Simulation summary

Compound; Space group; Case; Functional; Result
GaGeV4; P4/mmm; -; PBEsol; formation energy -0.3 eV/atom
calcium nitride bromide (11-20); R-3m; film thickness 5.5 Å; PBEsol; electron affinity 2.3 eV